Q: What does r2SCAN+rVV10 give for 1T-PtS2?
A: The calculated volume deformation potential of the minimum direct band gap is 3.38 eV and the bulk modulus of elasticity is 23.9 GPa.

Task: estimate the r²SCAN result for monoclinic B2S3 in Cc, no. 9.
Answer: calculated volume deformation potential of the minimum direct band gap -0.06 eV and bulk modulus of elasticity 83.2 GPa

Q: What does r2SCAN+U give for MgV3O7 in Pnma?
A: The calculated volume deformation potential of the minimum direct band gap is -0.54 eV, the d ln M/d ln V is 0.09 and the bulk modulus of elasticity is 74.8 GPa.

Task: estimate the r²SCAN result for triclinic Y2Te4SO14 in P-1, no. 2.
Answer: calculated volume deformation potential of the minimum direct band gap 0.65 eV and bulk modulus of elasticity 50.3 GPa